Calculated properties

CaMg6Y2 (P6/mmm); PBEsol (remark: without LO-TO splitting); highest optical phonon frequency at Γ 251 1/cm
AlC4Nb2Ti (C2/m); PBEsol; cell volume per atom 10.4 Å³/atom
IrRh6Zn (P4/mmm), Ru_Rh center (next to 4 Ir and 8 Rh), 1/24 substitution; HSE12s; DOS within ~0.4 eV of EF 0.629 states/eV per atom
ordered In0.1Ga0.1Al0.8N (P4/m); PET-OMat-S (machine-learned potential); Hill shear modulus 169.6 GPa; E_Hill 405.8 GPa; maximum zone-centre vibrational frequency of the computational cell 786.0 1/cm; alloy formation enthalpy from the I4/m parent compounds GaAl4N5 and InAl4N5 9.866 meV/atom; ν_VRH 0.196; polycrystalline longitudinal sound velocity 9.512 km/s
CuGa4Rh3 (C2/m); r2SCAN; DOS within ~0.4 eV of EF 0.301 states/eV per atom
Ba5Hf4S13 (I4/mmm), Rb_Ba center (site 2 of 3), 1/10 substitution; PET-OMat-S (machine-learned potential); ΔE_sub 2.47 eV
Br2Cl4Rb2Ti (I4/mmm); HSE06; ΔEf -1.86 eV per atom
Cu4RhTi (F-43m), Hf_Ti center, 1/4 substitution; PBEsol; DOS within ~0.4 eV of EF 0.627 states/eV per atom